{"formula": "fluorinated monoclinic HfO2(-111) at a coverage of 18.3 F nm⁻²", "case": "one impact of a neutral 25 eV He atom, incident along the surface normal, on a trajectory passing 1.14 Å from the F atom 1.0 Å above the top and 1.30 Å from the Hf atom 0.5 Å below the top, substrate at 0 K", "xc": "PBEsol on r2SCAN geometries", "remark": "not checked against measurements; the slab is thin for this impact; one trajectory, not a mean", "lasting energy change (of the relaxed slab holding the He and whatever left it, at rest, over the untouched slab and the free projectile) [eV]": 1.71}
{"formula": "cluster of 5 Au atoms on the bare InP(110) surface", "case": "most stable isomer lying flat on the surface", "xc": "r2SCAN+rVV10", "remark": "may include a change of the surface itself; the flat form isn't level", "shortest Au-Au distance within the cluster [Å]": 2.66, "shortest distance to a surface P atom [Å]": 2.28, "net Bader charge on the cluster [e]": -0.74, "net Hirshfeld spin moment on the cluster [μB]": 0.0, "adhesion energy against the free cluster frozen in this shape (positive if bound) [eV]": 7.11}
{"formula": "perovskite BaTiO3 with 2 Ba replaced by Y and 2 Ti by Al in a supercell of 8 formula units", "case": "a single quasirandom cell relaxed at zero stress, Cm, a ≤ b ≤ c in the pseudocubic frame, one domain at 0 K, clamped strain", "xc": "LDA", "remark": "the same calculation in r2SCAN+rVV10 missed its lab check; the cell is polar, so this may be a frozen ferroelectric's response", "mean static permittivity": 78.4, "static permittivity along a": 96.4, "static permittivity along b": 96.4, "static permittivity along c": 42.5}
{"formula": "Re at the Cu(111)/TaN(0001) coincidence interface with N-terminated WC-type TaN", "case": "solute coverage 1 atom per 0.66 nm², 4:3 coincidence cell, 30° rotation, TaN strained -0.6% and -0.6%", "xc": "PBEsol", "remark": "the same calculation in r2SCAN missed its lab check; an idealized interface, with no sites tried inside the TaN; the fracture surfaces are metastable", "Rice-Wang change in the work of separation per solute atom (negative if embrittling) (solute on the TaN fracture surface) [eV]": -0.36}
{"formula": "aqueous silicon–hydrogen bond oxidation in the SiH2(GeH3)–H cluster model of SiGe with H2SO5 as the oxidant", "case": "3 additional explicit water molecules, 1 M preassociated etchant, single-step oxidation", "xc": "LC-ωPBE-D3(BJ)/SMD//B3LYP-D4", "remark": "this method missed its lab check; B3LYP-D4 and ωB97M-V disagree, so the saddle may be misplaced", "Gibbs energy barrier at 25 °C (largest rise from the reactants or any minimum reached first) [kJ/mol]": 160.2, "log10 of the Eyring rate per bond in s⁻¹ (25 °C, 1 mol/L of preassociated etchant)": -15.3}
{"formula": "wurtzite gallium nitride", "sg": "P63mc", "case": "Fe_Ga-Li_i complex, charge 0, spin 2, about Cs symmetry, nucleus: Ga with 4 N at 1.91 to 1.96 Å, 3.06 Å from the atom with the most spin, mean of 2 alike", "xc": "HSE06", "remark": "the isotropic part lacks core polarization", "isotropic ⁶⁹Ga hyperfine coupling a [MHz]": 9.43, "axial ⁶⁹Ga hyperfine coupling b (A∥ = a + 2b) [MHz]": 0.72}
{"formula": "the gas-phase protolysis ZrCl4 + HBr → ZrBrCl3 + HCl", "xc": "ωB97X-D3(BJ)", "reaction entropy at 298 K and 1 bar [J/(mol K)]": 8.7, "zero-point contribution to the reaction enthalpy [kJ/mol]": 0.8}
{"formula": "initially bare ZrN(100), after adsorbing 19.1 F per nm²", "case": "0.84 nm² cell", "xc": "r2SCAN+rVV10", "remark": "a rebuilt layer, which a real surface needn't reach; the slab may be too thin", "work function [eV]": 6.64, "change in work function from the unmodified surface [eV]": 4.35}
{"formula": "SiH3CH3 on Si-terminated CoSi2(111) with 3.4 acac nm⁻² preadsorbed", "case": "1.49 nm² cell, acac: acetylacetonate", "xc": "rev-vdW-DF2", "remark": "this method missed its lab check on clean surfaces; the surface itself rearranges; the layer has a lower arrangement that the search missed", "adsorption energy (negative if bound) [eV]": -0.09}
{"formula": "the gas-phase ligand exchange Zr(CH3)2F2 + Al(CH3)3 → Zr(CH3)3F + Al(CH3)2F", "xc": "collision-limit rate theory on CCSD(T)//ωB97X-D3(BJ)", "remark": "not checked against measurements; no saddle was found, and the real rate may be far lower", "log10 of an upper bound on the rate constant in cm³ molecule⁻¹ s⁻¹ (100 °C, high-pressure limit)": -13.3, "log10 of an upper bound on the rate constant in cm³ molecule⁻¹ s⁻¹ (200 °C, high-pressure limit)": -12.4, "log10 of an upper bound on the rate constant in cm³ molecule⁻¹ s⁻¹ (300 °C, high-pressure limit)": -11.7, "log10 of an upper bound on the rate constant in cm³ molecule⁻¹ s⁻¹ (400 °C, high-pressure limit)": -11.3}
{"formula": "(101) face of α-cristobalite SiO2 with 4.9 OCH3 per square nanometre", "case": "recoil ejection of SiO(CH3) from the surface, 31.68 eV center-of-mass recoil of SiO(CH3) along the outward normal, with its Si atom 3.33 Å below the highest atom and 3 Si-O bonds to the substrate, cell area 1.63 nm², T = 0 K, one trajectory", "xc": "r2SCAN molecular dynamics", "rise of the SiO(CH3) (at 49.55 fs) [Å]": 3.54, "rise of the SiO(CH3) (at 58.26 fs) [Å]": 4, "rise of the SiO(CH3) (at 67.58 fs) [Å]": 4.51, "rise of the SiO(CH3) (at 77.88 fs) [Å]": 5.04}
{"formula": "silicon vacancy close to the Si(001)/Si3N4 interface", "case": "9.3 Å from interface 1 into the Si, bonded to 4 Si atoms", "xc": "HISS", "remark": "one site in one model; a nearby site is lower; a lower state of another sort isn't counted; the defect moves or rebonds away from this site; the carrier is trapped on other atoms nearby; the same calculation in HSE06 missed its lab check", "effective correlation energy U (charge -1) [eV]": 0.60}
{"formula": "(10-10) face of AlN whose topmost Al atoms each carry one OH and whose topmost N atoms each carry one H", "case": "band of the N-H stretch of weakly hydrogen-bonded NH bonded to three Al (one mode per cell) at the reacting site before the step O-H* + HfCl4 → O-HfCl3* + HCl, 0.9 nm² per periodic cell", "xc": "PBEsol", "mean length of the stretching bonds [Å]": 1.041}
{"formula": "amorphous indium-gallium oxide (1:5 In:Ga)", "case": "O atom (bonded to 1 In and 2 Ga; 2.88 Å from the defect) at an O vacancy holding one H (charge +1; as H on metal; the missing O was bonded to 3 Ga; nearest metals Ga at 1.9 Å, Ga at 2.1 Å, Ga at 2.4 Å, Ga at 3.4 Å and Ga at 3.6 Å)", "xc": "HSE06 on r2SCAN geometries", "remark": "such values missed their lab check; a learned potential made the glass; includes a lasting rearrangement of the glass", "quadrupole coupling C_Q of ¹⁷O [MHz]": 6.53}
{"formula": "vitreous La2Si2O7", "case": "reaction Si-O + HF → Si-F + H-O of one molecule with one Si-O bond, site-averaged over 2 representative bonds", "xc": "r2SCAN+rVV10", "remark": "barely checked against measurements; a learned potential made the glass; probably about 0.2 eV too low, to judge by coupled cluster on molecules; the search is unsure in glasses with a metal; many such bonds gave no path; the molecule may have easier ways to react; at some sites the attacked bond doesn't fully break", "transition-state energy (relative to the free gas and the empty glass) [eV]": 0.55}
{"formula": "isolated Ge atom adsorbed on diamond(111) capped by a full monolayer of H, one per top C atom", "xc": "r2SCAN+rVV10", "distance to the nearest H atom (at its lowest site) [Å]": 2.01, "height above the clean surface's outermost atom (at its lowest site) [Å]": 2.02, "Bader charge (at its lowest site) [e]": -0.06, "magnitude of its Hirshfeld spin moment (at its lowest site) [μB]": 1.74}
{"formula": "gaseous BCpMe2⁺", "case": "doublet, cation of: (cyclopentadienyl)dimethylborane", "xc": "ωB97X-D3(BJ)", "zero-point energy [eV]": 4.374}
{"formula": "rhombohedral barium titanate", "case": "Rh_Ti", "xc": "r2SCAN with HSE06 band edges", "remark": "a further charge may be stable", "highest stable charge [e]": 2, "lowest stable charge [e]": -2}
{"formula": "amorphous indium-gallium oxide (3:1 In:Ga)", "case": "O atom (bonded to 3 In and 1 Ga; 2.90 Å from the defect) (the lower in coupling of 2 such) at an O vacancy (charge 0; the missing O was bonded to 3 In and 1 Ga; nearest metals Ga at 1.6 Å, In at 2.0 Å, In at 2.3 Å, In at 2.7 Å and Ga at 3.4 Å)", "xc": "r2SCAN", "remark": "such values missed their lab check; a learned potential made the glass; it may ionize in a larger cell", "quadrupole coupling C_Q of ¹⁷O [MHz]": -3.13, "field-gradient asymmetry η": 0.72}
{"formula": "a-InGaZnO4 (low density, 5.24 g/cc)", "case": "O atom (neighbours Ga at 1.91 Å (which has 4 O), Zn at 2.08 Å (5 O), In at 2.16 Å (6 O), In at 2.16 Å (5 O)), melt-quench model no. 6, without defects, 1 eV smearing, energy calibration from the experimental ZnO peak position", "xc": "r2SCAN with a full core hole", "remark": "such values missed their lab check; a learned potential made the glass", "onset of the O K-edge absorption (where the cross-section reaches 0.25 Mb) [eV]": 532.05, "centroid of the O K-edge absorption (over 528 to 548 eV) [eV]": 538.74, "peak energy of the O K-edge absorption (1st of 4 peaks) [eV]": 533.5, "peak energy of the O K-edge absorption (2nd of 4 peaks) [eV]": 536.4, "peak energy of the O K-edge absorption (3rd of 4 peaks) [eV]": 538.5, "peak energy of the O K-edge absorption (4th of 4 peaks) [eV]": 545.8}
{"formula": "a (110) superlattice of perovskite SrTiO3 and SrHfO3", "case": "2 and 2 cation planes in turn, stress-free, space group Pc", "xc": "r2SCAN+rVV10", "remark": "not checked against measurements", "mean bond length of Sr [Å]": 2.713, "shortest bond of Sr [Å]": 2.491, "effective coordination number of Sr": 9.5, "largest displacement of Sr from its ideal site [Å]": 0.24, "mean bond length of Ti [Å]": 1.948, "shortest bond of Ti [Å]": 1.845}
{"formula": "Ru2Al3", "sg": "I4/mmm", "case": "vacancy-mediated migration of Ni, substitutional on the Al site, paired with V_Al", "xc": "optB86b-vdW on r2SCAN geometries", "remark": "not checked against measurements", "solute-vacancy binding energy (positive if they attract) [eV]": 0.08}
{"formula": "clean Ti(0001)", "case": "ordered monolayer of the amine C18H39N (R-NH2 → RNH2*, R = octadecyl), molecular coverage 4.49 nm⁻², 1 per periodic cell", "xc": "optB88-vdW on rev-vdW-DF2 geometries", "remark": "not checked against measurements; r2SCAN+rVV10's magnetism here may be an artefact; noisy by about 0.05 eV", "work function of the uncoated surface [eV]": 4.59}
{"formula": "amorphous indium-zinc oxide (2:1 In:Zn)", "case": "O atom (of those within 4 Å) whose 1s level changes most at an O vacancy (charge +2)", "xc": "LAK with a full core hole on r2SCAN geometries", "remark": "such values missed their lab check; a learned potential made the glass; some sites aren't minima in HSE06; some sites include a lasting rearrangement of the glass", "shift of the onset of the O K-edge absorption (relative to the same atom without the defect, mean over 35 sites) [eV]": -0.26, "shift of the onset of the O K-edge absorption (relative to the same atom without the defect, lowest of 35 sites) [eV]": -1.45, "shift of the onset of the O K-edge absorption (relative to the same atom without the defect, highest of 35 sites) [eV]": 0.43, "scatter (1σ) of the shift of the onset of the O K-edge absorption (over 35 sites) [eV]": 0.38, "shift of the onset of the O K-edge absorption (relative to the same atom without the defect, mean over the 4 sites where it's bonded to 2 In and 1 Zn) [eV]": -0.26, "shift of the onset of the O K-edge absorption (relative to the same atom without the defect, mean over the 3 sites where it's bonded to 2 In and 2 Zn) [eV]": -0.22}